Calculated properties

At the PBEsol level, the band of the symmetric C-H stretch of CH2 bonded to C and Zn (one mode per cell) at the reacting site after the step Hf-O-H* + ZnEt2 → Hf-O-ZnEt* + C2H6 (earlier: HfCl4 binds at O-H and loses Cl as HCl, then H2O replaces the grafted group's Cl with OH, releasing HCl (three times)) on α-cristobalite SiO2(101) slab bearing 4.9 single silanols (≡Si-OH) per square nanometer of surface (slab model with a cell area of 1.6 nm²) (remark: not checked against measurements; another conformer than in r2SCAN+rVV10; the product may have lower forms) shows an IR intensity per cell with the field normal to the surface of 11 km/mol. At the HSE06-D3(BJ)//r2SCAN+rVV10 level, the reaction O-H* + O-WCl4* → (O)2WCl3* + HCl (later ligand exchange; following O-H* + WCl5 → O-WCl4* + HCl; the grafted W is bonded to one O of the surface) on hydroxylated α-Al2O3 substrate, (0001) face, bridging OH site density 15.3 nm⁻² (1.37 nm² simulation cell) (remark: not checked against measurements) shows a reaction energy to the separated products at the best site found of 0.32 eV. At the RPBE//r2SCAN+rVV10 level, the etch step *TiF3 + *F → TiF4(g) (the Ti is an adatom, and takes F from the terrace) on Ti(0001) whose terrace holds 7.6 F atoms per nm² (in-plane supercell area: 1.19 nm2) (remark: not checked against measurements; its electronic state is in doubt; r2SCAN+rVV10's magnetism here may be an artefact) shows a ΔE_rxn including desorption of the products of 2.22 eV, a reaction energy with the products still adsorbed of 0.38 eV and an energy of the desorbed gaseous product relative to its adsorbed state of 1.84 eV. At the r2SCAN+rVV10 level, a neutral S atom on Si's site in adsorbate-free Ge-terminated Si(001) surface with 2×1 periodicity (2.36 nm² simulation cell) (remark: this method missed its lab check; its electronic state is in doubt; may include the trapping of the dopant's carrier; the dopant has lost some of that site's bonds) shows a segregation energy from the ninth to the sixth atomic layer, negative if favourable of -0.17 eV. According to DD-PBE0 on HSE06 geometries, a defect pair of In substituting for Hf and N substituting for O in baddeleyite-type HfO2 (charge +1, spin 1/2, on the O site with 3 Hf at a mean 2.08 Å, about C1 symmetry, nucleus: O with 3 Hf at 2.07 to 2.16 Å, 2.59 Å from the atom with the most spin) has a ¹⁷O Fermi contact term of -6.38 MHz, a ¹⁷O anisotropic HFCC A_aniso (A∥ = A_iso + 2A_aniso) of -5.63 MHz, a ¹⁷O nuclear quadrupole coupling e²Qq/h of 0.78 MHz and a net spin within the atom's Voronoi cell of 0.034 electrons. At the rev-vdW-DF2 level, the surface step Rh(hfac)* → Rh* + hfac* on Rh(100) (hfac: hexafluoroacetylacetonate) (remark: this method puts whole depositions too far uphill; a bond is so stretched that an adsorbate may be little more than its pieces) shows a reaction energy for separately adsorbed reactants and products of -0.06 eV. At the level of a mean-field microkinetic model on rev-vdW-DF2 (worse than guessing on published processes), thermal ALD growth of Ir on Ir(111) from alternating pulses of [Ir(Me-amd)(CO)2] and B2H6 (doses: 10 Pa for 2 s then 100 Pa for 10 s, with 5 s purges, Me-amd: N,N'-dimethylacetamidinate) (remark: this model missed its lab check; the model has no sink for the precursor's carbon, so any that stays limits growth; saturation is unsure, as dense layers rebuild the surface; no growth of Ir, with solid BN favoured; that may be false, as this functional puts deposition too far uphill) shows a net Ir deposition per ALD cycle at 100 °C of 0.019 atoms/nm². At the DD-RSH-CAM level, Fe substituting for Zn in tetragonal MgZnSe2 (P-4m2) (ordered alloy) (remark: this method missed its lab check) shows a maximum stable charge state of 1 e and a minimum stable charge q_min of 0.00 e. According to rev-vdW-DF2, AlHCl* → AlH* + Cl*, Al/Cu-terminated η2-CuAl(001), axes b < c < a (remark: this method puts whole depositions too far uphill) has a reaction energy for separately adsorbed reactants and products of -0.11 eV. At the RPBE//r2SCAN+rVV10 level, the reaction N-H* + N-Ti(NMe2)3* → (N)2Ti(NMe2)2* + HNMe2 (later ligand exchange; following N-H* + Ti(NMe2)4 → N-Ti(NMe2)3* + HNMe2; the grafted Ti is bonded to one NH of the surface) on β-Si3N4(0001) functionalized with 6.0 NH2 and 6.0 NH per square nanometer (computational cell spanning 1.50 nm^2) (remark: r2SCAN+rVV10 missed its lab check on barriers; may be largely strain) shows an energy barrier of 1.53 eV and a reverse activation energy relative to the adsorbed products of 1.47 eV. At the B3LYP-D4/C-PCM level, the second intermediate in the aqueous cleavage of the Si-O bond of Si(NH2)(OH)2-OSiH3 (a cluster model of silicon oxynitride) by HO2⁻ (keeping its O-O bond) (3 further explicit waters, etchant at 1 mol/L, associative path; at this point: adduct) shows a Si–O_LG distance (LG: leaving group) of 1.683 Å. According to ωB97X-D3(BJ), the insertion reaction RhCl(PF3)2 + SiCl2 → Rh(SiCl3)(PF3)2 in the gas phase has a length of the reacting Rh–Cl bond in the first reactant of 2.26 Å, a MBO of the reacting Rh–Cl bond in reactant 1 of 0.86 and a Hirshfeld partial charge on the Rh atom of the first reactant of 0.13 e. At the optB88-vdW on rev-vdW-DF2 geometries level, an ordered monolayer of the carboxylic acid C12H22O2 (R-COOH → RCOO* + ½ H2, R = undec-10-enyl) on clean aluminum (111) surface (remark: not checked against measurements; a thicker slab binds a little more weakly; a small difference, which magnifies errors) shows a differential reaction energy per molecule from 3.63 to 4.15 molecules/nm² (negative = favorable) of -3.2 eV and a differential reaction energy per molecule from 4.15 to 4.84 molecules/nm² (negative = favorable) of -3.0 eV. At the r2SCAN on HSE06 geometries level, a defect pair of P substituting for Si and H at an interstitial site in zincblende SiC (3C polytype, charge +1, spin 1/2, about C3v symmetry, nucleus: Si with 4 C at 1.86 to 1.92 Å, 2.66 Å from the atom with the most spin, mean of 3 alike) (remark: this charge is never the stable one; the isotropic part lacks core polarization) shows an isotropic hyperfine interaction with the ²⁹Si nucleus of -35.5 MHz and a b(²⁹Si) (A∥ = a + 2b) of -1.42 MHz. According to HSE06, Hf on Al's site next to O on N's site in wurtzite AlN (P63mc) (charge +1, spin 1/2, about C1 symmetry, nucleus: N with 3 Al at 1.87 to 1.90 Å and 1 Hf at 2.10 Å, 2.1 Å from the atom with the most spin) has a smallest-magnitude principal value of the ¹⁴N hyperfine tensor of 11.6 MHz, a ¹⁴N principal hyperfine coupling constant (middle by magnitude) of 11.7 MHz, an A(¹⁴N) principal value (largest in magnitude) of 17.1 MHz and a core spin-polarisation contribution to the ¹⁴N Fermi contact term of -1.32 MHz. At the HISS level, a defect pair of Ag substituting for Zn and the O vacancy in ZnO (spin-polarized, total moment 0 μB at charge state +1 and 1 μB at charge state 0) (remark: one charge is never the lowest (negative U); such values missed their lab check) shows a vertical electron photoionization energy of the defect in charge state 0 of 2.27 eV and a vertical emission energy for radiative hole capture at charge state 0 of 1.19 eV.